Relaxed structures from a DFT study of these cases:
- the reaction Sn* + iPrOH(g) → Sn(OiPr)* + H* (on O) at a top Sn atom (originally bonded to 5 O) on bare rutile SnO2(110)
- a top Sn atom (originally bonded to 5 O) carrying 1 OiPr (the surface has 1 H on its O atoms) on bare rutile SnO2(110)

They can include metastable forms and reference structures, such as a clean host or a free molecule. Learned potentials proposed many of the starting structures, and made any amorphous part.

A slab (C3H8O97Sn48), relaxed in r2SCAN+rVV10 with the first 72 atoms held:
156
Lattice="11.7086 0 0 4.0184 10.9974 0 0 0 32.5" pbc="T T F"
O 7.163 0.916 6
O 9.784 2.749 6
O 12.405 4.582 6
O 3.318 6.415 6
O 5.939 8.248 6
O 8.56 10.081 6
Sn 5.852 0 7.164
Sn 8.473 1.833 7.164
Sn 11.095 3.666 7.164
Sn 13.716 5.498 7.164
Sn 4.628 7.331 7.164
Sn 7.25 9.164 7.164
O 9.682 0.104 7.285
O 4.644 1.728 7.286
O 12.303 1.937 7.285
O 7.265 3.561 7.286
O 3.216 3.77 7.285
O 9.886 5.394 7.286
O 5.837 5.603 7.285
O 12.507 7.226 7.286
O 8.458 7.436 7.285
O 3.42 9.059 7.286
O 11.079 9.269 7.285
O 6.041 10.892 7.286
Sn 11.706 0 7.57
Sn 2.619 1.833 7.57
Sn 5.24 3.666 7.57
Sn 7.861 5.498 7.57
Sn 10.482 7.331 7.57
Sn 13.104 9.164 7.57
O 7.163 0.916 8.616
O 9.784 2.749 8.616
O 12.405 4.582 8.616
O 3.318 6.415 8.616
O 5.939 8.248 8.616
O 8.56 10.08 8.616
O 11.706 0 9.556
O 2.619 1.833 9.556
O 5.24 3.666 9.556
O 7.861 5.499 9.556
O 10.482 7.332 9.556
O 13.103 9.165 9.556
Sn 7.163 0.916 10.634
Sn 9.784 2.749 10.634
Sn 12.405 4.582 10.634
Sn 3.317 6.415 10.634
Sn 5.939 8.248 10.634
Sn 8.56 10.081 10.634
O 9.226 0.756 10.745
O 5.099 1.077 10.744
O 11.847 2.589 10.745
O 7.72 2.91 10.744
O 2.76 4.421 10.745
O 10.341 4.743 10.744
O 5.381 6.254 10.745
O 12.962 6.576 10.744
O 8.002 8.087 10.745
O 3.875 8.409 10.744
O 10.623 9.92 10.745
O 6.496 10.242 10.744
Sn 1.308 0.916 10.898
Sn 3.929 2.749 10.898
Sn 6.551 4.582 10.898
Sn 9.172 6.415 10.898
Sn 11.793 8.248 10.898
Sn 14.414 10.081 10.898
O 11.706 0 12.166
O 2.619 1.833 12.166
O 5.24 3.666 12.166
O 7.861 5.498 12.166
O 10.482 7.331 12.166
O 13.104 9.164 12.166
O 7.159 0.917 12.715
O 9.795 2.782 12.725
O 12.393 4.597 12.746
O 3.283 6.415 12.723
O 5.941 8.253 12.715
O 8.559 10.083 12.721
Sn 5.849 0.007 13.987
Sn 8.477 1.84 13.965
Sn 13.696 5.491 14.048
Sn 4.621 7.331 13.961
Sn 7.245 9.17 13.987
O 9.644 0.166 14.104
O 4.683 1.674 14.146
O 12.267 1.992 14.144
O 7.297 3.506 14.142
Sn 11.107 3.68 14.052
O 3.176 3.823 14.142
O 5.792 5.66 14.102
O 8.418 7.498 14.141
O 3.46 9.009 14.142
O 11.034 9.328 14.14
O 6.078 10.837 14.146
Sn 11.703 0.007 14.25
Sn 5.234 3.672 14.249
O 9.916 5.356 14.187
Sn 7.847 5.501 14.227
O 12.533 7.185 14.188
Sn 10.476 7.341 14.246
Sn 13.106 9.179 14.228
Sn 2.615 1.838 14.252
O 7.169 0.903 15.328
O 9.768 2.711 15.314
O 3.36 6.413 15.308
O 5.948 8.238 15.327
O 8.564 10.077 15.332
O 12.415 4.57 15.416
O 7.763 5.546 16.236
O 13.091 9.274 16.238
O 11.699 0.003 16.269
O 2.633 1.813 16.27
O 5.234 3.678 16.269
O 10.423 7.418 16.298
Sn 7.16 0.909 17.312
Sn 9.765 2.755 17.295
Sn 3.324 6.435 17.284
Sn 5.946 8.252 17.311
Sn 8.547 10.101 17.31
O 10.288 4.705 17.358
O 13.025 6.615 17.368
Sn 12.38 4.61 17.508
O 9.17 0.815 17.642
O 5.14 1.026 17.604
O 11.758 2.625 17.56
O 7.736 2.857 17.574
O 2.75 4.52 17.574
O 5.346 6.329 17.638
Sn 9.119 6.373 17.601
Sn 11.849 8.28 17.601
O 3.919 8.374 17.574
O 6.532 10.188 17.604
Sn 1.286 0.945 17.709
Sn 3.91 2.777 17.706
Sn 6.526 4.578 17.727
O 7.992 8.149 17.651
O 10.57 9.95 17.655
Sn 14.427 10.102 17.728
O 2.592 1.872 18.878
O 5.233 3.653 18.898
O 7.877 5.497 18.861
O 10.576 7.192 18.883
O 13.101 9.143 18.863
O 4.034 10.991 18.899
H 11.085 6.44 19.31
O 12.009 4.984 19.438
H 2.26 4.607 20.038
C 13 4.869 20.484
H 13.393 7.009 20.485
H 12.529 2.805 20.872
C 13.114 6.212 21.181
C 12.583 3.749 21.415
H 12.157 6.483 21.635
H 11.607 3.97 21.851
H 13.864 6.172 21.974
H 1.6 3.634 22.222

A slab (C3H8O97Sn48), relaxed in r2SCAN+rVV10 with the first 72 atoms held:
156
Lattice="11.7086 0 0 4.0184 10.9974 0 0 0 32.5" pbc="T T F"
O 7.163 0.916 6
O 9.784 2.749 6
O 12.405 4.582 6
O 3.318 6.415 6
O 5.939 8.248 6
O 8.56 10.081 6
Sn 5.852 0 7.164
Sn 8.473 1.833 7.164
Sn 11.095 3.666 7.164
Sn 13.716 5.498 7.164
Sn 4.628 7.331 7.164
Sn 7.25 9.164 7.164
O 9.682 0.104 7.285
O 4.644 1.728 7.286
O 12.303 1.937 7.285
O 7.265 3.561 7.286
O 3.216 3.77 7.285
O 9.886 5.394 7.286
O 5.837 5.603 7.285
O 12.507 7.226 7.286
O 8.458 7.436 7.285
O 3.42 9.059 7.286
O 11.079 9.269 7.285
O 6.041 10.892 7.286
Sn 11.706 0 7.57
Sn 2.619 1.833 7.57
Sn 5.24 3.666 7.57
Sn 7.861 5.498 7.57
Sn 10.482 7.331 7.57
Sn 13.104 9.164 7.57
O 7.163 0.916 8.616
O 9.784 2.749 8.616
O 12.405 4.582 8.616
O 3.318 6.415 8.616
O 5.939 8.248 8.616
O 8.56 10.08 8.616
O 11.706 0 9.556
O 2.619 1.833 9.556
O 5.24 3.666 9.556
O 7.861 5.499 9.556
O 10.482 7.332 9.556
O 13.103 9.165 9.556
Sn 7.163 0.916 10.634
Sn 9.784 2.749 10.634
Sn 12.405 4.582 10.634
Sn 3.317 6.415 10.634
Sn 5.939 8.248 10.634
Sn 8.56 10.081 10.634
O 9.226 0.756 10.745
O 5.099 1.077 10.744
O 11.847 2.589 10.745
O 7.72 2.91 10.744
O 2.76 4.421 10.745
O 10.341 4.743 10.744
O 5.381 6.254 10.745
O 12.962 6.576 10.744
O 8.002 8.087 10.745
O 3.875 8.409 10.744
O 10.623 9.92 10.745
O 6.496 10.242 10.744
Sn 1.308 0.916 10.898
Sn 3.929 2.749 10.898
Sn 6.551 4.582 10.898
Sn 9.172 6.415 10.898
Sn 11.793 8.248 10.898
Sn 14.414 10.081 10.898
O 11.706 0 12.166
O 2.619 1.833 12.166
O 5.24 3.666 12.166
O 7.861 5.498 12.166
O 10.482 7.331 12.166
O 13.104 9.164 12.166
O 7.163 0.913 12.715
O 9.82 2.749 12.726
O 12.419 4.568 12.748
O 3.304 6.381 12.728
O 5.94 8.245 12.715
O 8.561 10.078 12.719
Sn 8.484 1.835 13.967
Sn 4.621 7.323 13.969
Sn 7.251 9.157 13.984
Sn 9.876 10.992 13.985
O 9.642 0.156 14.142
O 4.684 1.665 14.137
O 7.312 3.505 14.1
Sn 11.115 3.674 14.05
O 9.924 5.34 14.139
Sn 13.702 5.483 14.063
O 5.803 5.657 14.148
O 12.543 7.173 14.144
O 8.417 7.489 14.145
O 3.457 9 14.103
O 11.042 9.324 14.146
O 6.085 10.833 14.136
Sn 2.625 1.822 14.243
O 12.277 1.978 14.186
Sn 5.256 3.661 14.226
O 3.187 3.808 14.189
Sn 7.868 5.492 14.249
Sn 10.486 7.325 14.249
Sn 13.108 9.157 14.247
Sn 4.014 10.983 14.228
O 7.155 0.929 15.326
O 9.747 2.752 15.321
O 3.329 6.461 15.323
O 5.931 8.261 15.325
O 8.557 10.085 15.329
O 12.387 4.591 15.42
O 5.352 3.604 16.235
O 4.026 10.895 16.24
O 2.678 1.736 16.29
O 7.874 5.478 16.27
O 10.464 7.346 16.265
O 13.111 9.165 16.266
Sn 7.157 0.921 17.308
Sn 9.787 2.734 17.302
O 2.816 4.455 17.316
Sn 3.332 6.408 17.311
Sn 5.941 8.251 17.308
Sn 8.576 10.057 17.307
O 11.8 2.558 17.395
Sn 12.435 4.549 17.522
O 13.03 6.528 17.55
O 9.185 0.791 17.581
Sn 1.257 0.876 17.606
Sn 3.978 2.783 17.584
O 10.36 4.647 17.615
O 5.365 6.305 17.568
O 7.961 8.135 17.592
O 3.932 8.349 17.64
O 10.595 9.981 17.591
O 5.111 1.013 17.651
O 7.759 2.839 17.651
Sn 6.573 4.586 17.726
Sn 9.187 6.385 17.71
Sn 11.809 8.226 17.686
Sn 14.403 10.058 17.73
O 6.553 10.206 17.653
O 0.005 0.011 18.865
O 2.535 1.957 18.875
O 5.205 3.676 18.855
O 7.855 5.52 18.899
O 10.481 7.343 18.866
O 13.095 9.141 18.892
H 1.994 2.723 19.266
O 12.79 4.05 19.454
H 3.528 5.175 19.827
H 14.118 6.63 19.757
C 2.718 5.732 20.312
H 11.672 6.335 20.461
C 13.219 4.829 20.582
C 12.054 5.595 21.169
H 1.846 4.072 21.304
H 3.121 6.103 21.257
H 11.24 4.912 21.415
H 12.358 6.115 22.08

A slab (C3H8O97Sn48), relaxed in r2SCAN+rVV10 with the first 72 atoms held:
156
Lattice="11.7086 0 0 4.0184 10.9974 0 0 0 32.5" pbc="T T F"
O 7.163 0.916 6
O 9.784 2.749 6
O 12.405 4.582 6
O 3.318 6.415 6
O 5.939 8.248 6
O 8.56 10.081 6
Sn 5.852 0 7.164
Sn 8.473 1.833 7.164
Sn 11.095 3.666 7.164
Sn 13.716 5.498 7.164
Sn 4.628 7.331 7.164
Sn 7.25 9.164 7.164
O 9.682 0.104 7.285
O 4.644 1.728 7.286
O 12.303 1.937 7.285
O 7.265 3.561 7.286
O 3.216 3.77 7.285
O 9.886 5.394 7.286
O 5.837 5.603 7.285
O 12.507 7.226 7.286
O 8.458 7.436 7.285
O 3.42 9.059 7.286
O 11.079 9.269 7.285
O 6.041 10.892 7.286
Sn 11.706 0 7.57
Sn 2.619 1.833 7.57
Sn 5.24 3.666 7.57
Sn 7.861 5.498 7.57
Sn 10.482 7.331 7.57
Sn 13.104 9.164 7.57
O 7.163 0.916 8.616
O 9.784 2.749 8.616
O 12.405 4.582 8.616
O 3.318 6.415 8.616
O 5.939 8.248 8.616
O 8.56 10.08 8.616
O 11.706 0 9.556
O 2.619 1.833 9.556
O 5.24 3.666 9.556
O 7.861 5.499 9.556
O 10.482 7.332 9.556
O 13.103 9.165 9.556
Sn 7.163 0.916 10.634
Sn 9.784 2.749 10.634
Sn 12.405 4.582 10.634
Sn 3.317 6.415 10.634
Sn 5.939 8.248 10.634
Sn 8.56 10.081 10.634
O 9.226 0.756 10.745
O 5.099 1.077 10.744
O 11.847 2.589 10.745
O 7.72 2.91 10.744
O 2.76 4.421 10.745
O 10.341 4.743 10.744
O 5.381 6.254 10.745
O 12.962 6.576 10.744
O 8.002 8.087 10.745
O 3.875 8.409 10.744
O 10.623 9.92 10.745
O 6.496 10.242 10.744
Sn 1.308 0.916 10.898
Sn 3.929 2.749 10.898
Sn 6.551 4.582 10.898
Sn 9.172 6.415 10.898
Sn 11.793 8.248 10.898
Sn 14.414 10.081 10.898
O 11.706 0 12.166
O 2.619 1.833 12.166
O 5.24 3.666 12.166
O 7.861 5.498 12.166
O 10.482 7.331 12.166
O 13.104 9.164 12.166
O 7.159 0.917 12.715
O 9.795 2.783 12.725
O 12.392 4.597 12.747
O 3.282 6.416 12.723
O 5.94 8.253 12.714
O 8.558 10.084 12.72
Sn 5.849 0.007 13.986
Sn 8.477 1.841 13.965
Sn 13.695 5.49 14.049
Sn 4.62 7.331 13.961
Sn 7.244 9.17 13.987
O 9.644 0.166 14.102
O 4.683 1.675 14.147
O 12.266 1.992 14.143
O 7.297 3.506 14.144
Sn 11.107 3.681 14.054
O 3.176 3.823 14.141
O 5.792 5.66 14.101
O 8.418 7.499 14.139
O 3.459 9.009 14.144
O 11.034 9.328 14.139
O 6.078 10.838 14.147
Sn 11.702 0.008 14.249
Sn 5.233 3.673 14.249
O 9.915 5.356 14.188
Sn 7.847 5.502 14.228
O 12.533 7.186 14.189
Sn 10.475 7.342 14.245
Sn 13.105 9.18 14.228
Sn 2.615 1.838 14.252
O 7.17 0.903 15.328
O 9.769 2.71 15.315
O 3.36 6.411 15.308
O 5.947 8.238 15.326
O 8.564 10.077 15.331
O 12.415 4.57 15.419
O 7.761 5.547 16.237
O 13.089 9.277 16.238
O 11.695 0.007 16.269
O 2.63 1.817 16.269
O 5.231 3.681 16.269
O 10.422 7.418 16.296
Sn 7.16 0.91 17.311
Sn 9.765 2.755 17.297
Sn 3.323 6.434 17.285
Sn 5.945 8.252 17.31
Sn 8.546 10.102 17.309
O 10.288 4.706 17.359
O 13.025 6.617 17.366
Sn 12.378 4.615 17.516
O 9.17 0.815 17.644
O 5.14 1.027 17.599
O 11.759 2.629 17.574
O 7.736 2.858 17.571
O 2.747 4.519 17.583
O 5.345 6.329 17.64
Sn 9.117 6.375 17.601
O 7.991 8.151 17.65
Sn 11.847 8.281 17.601
O 3.918 8.374 17.569
O 6.529 10.188 17.598
Sn 1.285 0.944 17.707
Sn 3.91 2.777 17.706
Sn 6.525 4.578 17.729
O 10.569 9.951 17.654
Sn 14.425 10.101 17.727
O 2.601 1.858 18.876
O 5.232 3.653 18.898
O 7.878 5.496 18.861
O 10.569 7.199 18.879
O 13.1 9.141 18.864
O 4.036 10.986 18.897
H 11.082 6.44 19.299
O 12 5.021 19.442
H 2.286 4.957 20.047
C 12.99 4.995 20.494
H 1.197 2.853 20.709
H 13.016 7.161 20.686
C 12.785 3.745 21.324
C 12.851 6.272 21.301
H 11.85 6.331 21.736
H 11.783 3.752 21.761
H 1.808 3.699 22.133
H 13.575 6.285 22.118
